Computed values

Task: estimate the HISS result for the point defect H_i in baddeleyite-type hafnium oxide (total magnetization (μB): 1 for q = 0, 0 for q = -1) (remark: one charge is never the lowest (negative U); one vibration describes it poorly; the host also self-traps holes; such values missed their lab check).
Answer: emission FWHM at 0 K for hole capture in charge state -1 0.59 eV